Calculated properties

Within DFT (PBE), 3R-MoSSe in R3m is found to have a calculated min. direct gap of 1.645 eV.
germanium tetrafluoride in I4/mmm, tetragonal (at 2 GPa) was studied in optB88-vdW, where its hole effective mass (harmonic mean over directions) equals 2.547 m_0.
Within DFT (PBE), olivine-type Mg$_2$SnS$_4$ is found to have a hole effective mass (harmonic mean over directions) of 0.742 m_0.
Ca1 O4 Ru1 Sr1 in I4mm, tetragonal was studied in DFT-LDA, where its DOS(E$_F$) equals 0.481 states/eV per atom and its maximum local spin moment equals 0.000 μ_B.
La3Sc3Hg2C2 in P-4m2 (on the lattice of La3Sc3Tl2C2) was studied in DFT (PBEsol), where its mean nearest-neighbour (NN) spacing equals 2.548 Å and its mean Hg-site bond distance (CN = 12) equals 3.426 Å.
Li4 Mn3 Ni1 O8 in R$\bar{3}$m, rhombohedral was studied in DFT-LDA (remark: not the ground state), where its maximum local spin moment equals 2.142 μ_B.
Within DFT (PBEsol), lanthanum aluminate in Imma, orthorhombic (at 4.5 GPa) is found to have a m$_e$* of 0.60 m_0.
Si4 Ti1 W1 in F222, orthorhombic (biaxially strained by +0.8% in the (001) plane) was studied in DFT (PBE), where its electronic DOS in a window of about ±0.2 eV centered on the Fermi energy equals 0.314 states/eV per atom, its strain energy E$_s$ equals 1.495 meV atom⁻¹ and its average in-plane stress (σ$_{xx}$ + σ$_{yy}$)/2 (tensile > 0) equals 2.232 GPa.